DFT results

N-doped amorphous Ga-Zn-O (one N_O, Ga:Zn = 2:1) (mean of 8 sites, defect anion surrounded by 2 Ga and 1 Zn, Fermi energy at the conduction band edge, with respect to 1/2 N2 and 1/2 O2) was studied in HSE06 (remark: a learned potential made the glass; not checked against measurements, and a related check on crystals missed; a single hole may be bound too weakly), where its defect formation energy E^f[X^q] for q = 0 equals 4.65 eV.

Within HSE06, interstitial Ga near the interface of amorphous Al2O3 on amorphous InGaZn4O7 (4.7 Å into the amorphous Al2O3 from interface 1, bonded to 5 O at charge +3, bonded to 1 Al + 2 O at charge +1, Fermi level at the VBM of amorphous InGaZn4O7, against α-Ga) (remark: one site in one model; not converged with the cell's size; a hybrid's energy for a metal is a doubtful reference; not checked against measurements) is found to have an E^f (q = +3) of -7.34 eV and an E^f (q = +2) of -3.76 eV.

Within r²SCAN+rVV10//rev-vdW-DF2, AlH2 on Al3Ta(110) with Al termination and an Ta precoverage of 17.9 per nm² (simulation cell of 1.4 nm² in the surface plane) (remark: the same calculation in rev-vdW-DF2 missed its lab check on clean surfaces; an adsorbed state may be short-lived) is found to have an E_f relative to Al(s) and H2(g) of -2.53 eV and a ΔE_ads relative to the clean surface (positive = weaker adsorption) of -2.35 eV.

atomic H adsorbed on Si-terminated PtSi(011) (axes b < a < c) precovered with 5.7 F per nm² (1.58 nm² cell) was studied in optB88-vdW//rev-vdW-DF2 (remark: the same calculation in rev-vdW-DF2 missed its lab check on clean surfaces; the surface itself rearranges; the layer rearranges into a lower form than its reference; an adsorbed state may be short-lived), where its energy of formation from H2(g) equals 0.09 eV and its ΔE_ads relative to the clean surface (positive = weaker adsorption) equals 0.73 eV.

a near-interfacial C_i defect in the SiO2-on-4H-SiC(1-100) structure (2.4 Å into the 4H-SiC from interface 1, bonded to 1 C + 2 Si at charge +2, bonded to 1 C + 3 Si at charge -2, Fermi level at the VBM of 4H-SiC, against graphite) was studied in HSE06 (remark: one site in one model; the defect moves or rebonds away from this site; not checked against measurements), where its E^f (q = 0) equals 5.88 eV.

Within r²SCAN+rVV10//rev-vdW-DF2, CH2CHCHCH adsorbed on Al-terminated Ni2Al3(10-11) (remark: the same calculation in rev-vdW-DF2 missed its lab check) is found to have a formation energy relative to CH4(g) and H2(g) of 3.52 eV.

a Ga vacancy near the interface of Si3N4 on the polar faces of Al0.25Ga0.75N (3.2 Å into the Al0.25Ga0.75N from interface 1, the metal face, (0001), of Al0.25Ga0.75N against Si3N4, at a site bonded to 4 N, Fermi level at the VBM of Al0.25Ga0.75N, against α-Ga) was studied in r²SCAN (remark: one site in one model; a broken-symmetry spin state; not checked against measurements), where its E^f (q = +1) equals 7.17 eV.

interstitial O near the a-Al2O3/a-SiO2 interface (0.5 Å into the amorphous Al2O3 from interface 2, bonded to 1 O + 1 Si at charge +1, bonded to 1 Al + 1 Si at charge -2, Fermi level at the VBM of amorphous Al2O3, against O2 molecules) was studied in r²SCAN (remark: one site in one model; not converged with the cell's size; not checked against measurements), where its E^f (q = +1) equals 0.87 eV.

O_i near the a-HfO2/1L-WS2 interface (3.7 Å into the amorphous HfO2 from interface 2, bonded to 2 Hf at charge 0, bonded to 4 Hf at charge -2, Fermi level at the VBM of monolayer WS2, against O2 molecules) was studied in HISS (remark: one site in one model; its depth differs with its charge; not checked against measurements), where its E^f (q = -1) equals 2.43 eV.

Within HSE06, substitutional Hf on an Ga site near the amorphous HfO2/amorphous InGaZnO4 interface (2.9 Å into the amorphous InGaZnO4 from interface 1, at a site bonded to 4 O, Fermi level at the VBM of amorphous InGaZnO4, against hcp Hf and α-Ga) (remark: one site in one model; a hybrid's energy for a metal is a doubtful reference; not checked against measurements) is found to have an E^f (q = +1) of -7.23 eV.

interstitial O near the a-HfO2/a-SiO2 interface (on the a-SiO2 side, 4.0 Å from interface 1, bonds: 2 O at charge +2, 3 Hf at charge -2, Fermi level at the valence band maximum of a-HfO2, chemical potential from O2 molecules) was studied in HISS (remark: one site in one model; the defect moves or rebonds away from this site; not checked against measurements), where its E^f (q = 0) equals 1.45 eV.

Within rev-vdW-DF2, CH3O on C2H5-precovered Ru(10-15) (5.9 C2H5/nm²) (simulation cell of 1.35 nm² in the surface plane) (remark: this method missed its lab check on clean surfaces; the layer rearranges into a higher form than its reference, and a lower one may exist; the layer has a lower arrangement that the search missed; the search may have missed a lower arrangement of the layer) is found to have a formation energy relative to CH4(g), H2O(g) and H2(g) of 0.89 eV and a ΔE_ads relative to the clean surface (positive = weaker adsorption) of 0.92 eV.

Within rev-vdW-DF2, MeCp-precovered Ir(211) (1.6 ligands/nm²) with adsorbed COOH (simulation cell of 1.82 nm² in the surface plane) (remark: this method missed its lab check on clean surfaces) is found to have a formation energy relative to H2O(g), CH4(g) and H2(g) of 0.60 eV.

an Al vacancy near the heterointerface of Al0.25Ga0.75N grown pseudomorphically on GaN(0001) (1.6 Å into the Al0.25Ga0.75N from interface 1, the Ga face, (0001), of GaN against Al0.25Ga0.75N, at a site bonded to 4 N, Fermi level at the VBM of GaN, against fcc Al) was studied in HISS (remark: one site in one model; the defect moves or rebonds away from this site; a hybrid's energy for a metal is a doubtful reference; not checked against measurements), where its E^f (q = +4) equals 6.16 eV, its E^f (q = +3) equals 6.63 eV and its E^f (q = +2) equals 8.23 eV.

Within DD-PBE0, O interstitial in amorphous Ga-Zn-O (Ga:Zn = 5:1) (where the defect of charge 0 is a peroxide species, first O coordinated to Ga at 1.98 Å and Zn at 2.02 Å, second to Ga at 1.89 Å and Zn at 2.06 Å, EF at the bottom of the conduction band, with respect to 1/2 O2) (remark: a learned potential made the glass; not checked against measurements, and a related check on crystals missed; a single hole may be bound too weakly; one site in one model) is found to have a defect formation energy E^f[X^q] for q = -1 of -0.83 eV.

V_Si near the interface of HfO2 over SiO2 on Si0.75Ge0.25(001) biaxially strained to Si (1.6 Å into the Si0.75Ge0.25 from interface 4, the lower (001) face of Si0.75Ge0.25 against SiO2, at a site bonded to 4 Si, Fermi level at the VBM of Si0.75Ge0.25, against Si) was studied in r²SCAN (remark: one site in one model; the defect moves or rebonds away from this site; includes a wider rearrangement of the stack; not checked against measurements), where its E^f (q = +1) equals 3.09 eV.